Simulation summary

Crystal; Space group; Method; Result
WNi4P16; C2/c; HSE06; calculated band gap including spin-orbit coupling 0.00 eV
TlAgUS3; Cmcm; r²SCAN+rVV10; "E_VBM − E_VBM(opposite spin) 0.88 eV; width of the fully spin-polarized energy window above the CBM 0.64 eV"
TiRhGa; P63/mmc; r2SCAN; ΔE_f -0.8 eV/atom
Lu₅Ge₃O; #193; r2SCAN; "lutetium 5d occupation number per atom 2.0; lutetium 5d band centre (filled states only, Fermi level at zero) -3.10 eV; lutetium 4f occupation number per atom 14; lutetium 4f band centre (filled states only, Fermi level at zero) -5.21 eV; germanium 4s occupation number per atom 1.3; germanium 4s band centre (filled states only, Fermi level at zero) -8.89 eV"
SrPbHgO2Cl2; Cm; HSE06; calculated band gap 4.0 eV
BaP3; C2/m; r2SCAN; "energy above hull (E_hull) 11 meV atom⁻¹; cohesive energy per atom 3.87 eV/atom; theoretical density 3.85 g/cm³"
Ca₂UN₃; #71; r2SCAN; "a-axis electron effective mass 1.1 mₑ; electron effective mass m_e* along the b direction 1.2 mₑ; electron effective mass along c 2.1 mₑ"
ZnNi₉O₁₀; #2; r²SCAN+U; "elastic stiffness constant C11 346 GPa; elastic stiffness constant C12 146 GPa; elastic stiffness constant C13 142 GPa; elastic stiffness constant C22 349 GPa; elastic stiffness constant C23 134 GPa; elastic stiffness constant C33 356 GPa"
C₂₂H₂₈CuN₂O₁₀; #2; r²SCAN + spin-orbit coupling; "local orbital moment on Cu with [−0.86 −0.32 1] as the spin quantisation axis 0.024 Bohr magnetons; local orbital moment on Cu with [1 0.08 0.65] as the spin quantisation axis 0.026 Bohr magnetons"
Ni₂Cu₇Zn₃; #139; r2SCAN; "real part of the dielectric function at 633 nm -13; ε_2 at 633 nm 13"
NpCu5Al7; Imm2; r2SCAN; "aluminum 3p occupation number per atom 2.3; aluminum 3p band centre (filled states only, Fermi level at zero) -4.01 eV"
Sr₂MgRhO₆; #87; r2SCAN; maximum local spin magnetic moment μ_spin within a sphere 1.21 Bohr magnetons